{"compound": "CHOH* → CH* + OH* on CH3C/Ir(111) (CH3C precoverage = 5.8 nm⁻²)", "system": "supercell area of 1.03 nm²", "method": "r2SCAN+rVV10//rev-vdW-DF2", "remark": "not checked against measurements", "reaction energy (each species adsorbed separately) [eV]": -0.34}